Simulation summary

K$_3$PdC$_2$ (space group P-31m); r2SCAN meta-GGA; magnetic moment: 0.00 μB/atom
zinc blende cadmium selenide, temperature: 300, grain: 50; r2SCAN+rVV10; largest eigenvalue of κ$_{lat}$ (r2SCAN, phonon BTE, T = 300 K): 6.99 W/(m K); isotropic average of the lattice thermal conductivity tensor at 300 K without isotopic disorder (phonon Boltzmann equation, r2SCAN meta-GGA): 7.23 W/(m K); fractional four-phonon contribution to the inverse lifetime of heat-carrying phonons at 300 K from Boltzmann transport theory at the r2SCAN level: 42 %; mean free path above which phonons carry half of the heat at 300 K (Boltzmann transport, r²SCAN): 139.3 nm; κ$_{lat}$ of a polycrystal with 50 nm grains normalised to the single-crystal value (vdW-corrected r2SCAN, T = 300 K): 37 %